Computed values

According to r2SCAN meta-GGA, CdZnSi2As4 (I-4) has a field gradient Vzz (Cd) of 3.05 ×10²¹ V/m², a field gradient's asymmetry (Cd) of 0.00, a field gradient Vzz (Zn) of 2.39 ×10²¹ V/m², a field gradient's asymmetry (Zn) of 0.00, a quadrupole coupling size (Zn) of 7.05 MHz and a highest NQR line (Zn) of 2.12 MHz. At the r2SCAN meta-GGA level, Y4Ga2Sn5 (P2/m) shows a field gradient Vzz (Ga) of -4.45 ×10²¹ V/m², a field gradient's asymmetry (Ga) of 0.78, a quadrupole coupling size (Ga) of 18.4 MHz and a highest NQR line (Ga) of 10.1 MHz. At the r2SCAN+U level, MgFe2(PO4)2 (C2/c) shows a field gradient Vzz (Mg) of 0.87 ×10²¹ V/m², a field gradient's asymmetry (Mg) of 0.46, a quadrupole coupling size (Mg) of 4.17 MHz and a highest NQR line (Mg) of 1.20 MHz. At the r2SCAN meta-GGA level, tetragonal CoMnScSi2 (I-4m2) shows a field gradient Vzz (Sc) of -0.31 ×10²¹ V/m², a field gradient's asymmetry (Sc) of 0.00, a quadrupole coupling size (Sc) of 1.66 MHz, a highest NQR line (Sc) of 0.356 MHz, a field gradient Vzz (Mn) of 1.54 ×10²¹ V/m² and a field gradient's asymmetry (Mn) of 0.00. According to r2SCAN meta-GGA, SrAgScSe2S (Cmcm) has a field gradient Vzz (S) of -1.64 ×10²¹ V/m², a field gradient's asymmetry (S) of 0.05, a quadrupole coupling size (S) of 2.74 MHz and a highest NQR line (S) of 1.37 MHz. According to r2SCAN meta-GGA, monoclinic K3Pb2RbZn2 (Pm) has a field gradient Vzz (Rb) of -2.38 ×10²¹ V/m², a field gradient's asymmetry (Rb) of 0.31, a quadrupole coupling size (Rb) of 7.70 MHz, a highest NQR line (Rb) of 3.91 MHz, a field gradient Vzz (Zn) of -11.7 ×10²¹ V/m² and a field gradient's asymmetry (Zn) of 0.30. According to r2SCAN meta-GGA, Ni9InGa2 (P4/mmm) has a field gradient Vzz (In) of 1.26 ×10²¹ V/m², a field gradient's asymmetry (In) of 0.00, a quadrupole coupling size (In) of 23.4 MHz, a highest NQR line (In) of 3.91 MHz, a field gradient Vzz (Ga) of -0.09 ×10²¹ V/m² and a field gradient's asymmetry (Ga) of 0.00. At the r2SCAN meta-GGA level, Y3Ag (Immm) shows a field gradient Vzz (Ag) of -5.74 ×10²¹ V/m² and a field gradient's asymmetry (Ag) of 0.30.